Formula	Case	Theory	Remark	Result
a-InGaZnO4	reaction Ga-O + CH3OH → Ga-OCH3 + H-O of one molecule with one Ga-O bond, at one 1.84 Å bond picked for a low product, with the attacked Ga bonded to 4 O, and the leaving O to 2 Ga and 1 Zn at angles of 111° and 123° to the bond, in the product	r2SCAN+rVV10	a learned potential made the glass; other bonds change too	Bader charge of the attacked Ga 1.90 e; Bader charge of the leaving O -1.32 e; Bader charge of the molecule's O -1.20 e; Bader charge of the transferred H 0.65 e
amorphous Ga2O3	reaction Ga-O + HBr → Ga-Br + H-O of one molecule with one Ga-O bond, at one 1.79 Å bond picked for a low transition state and for a low product, with the attacked Ga bonded to 4 O, and the leaving O to 2 Ga at an angle of 103° to the bond, before the molecule comes	r2SCAN+rVV10	a learned potential made the glass	Bader charge of the attacked Ga 1.90 e; Bader charge of the leaving O -1.23 e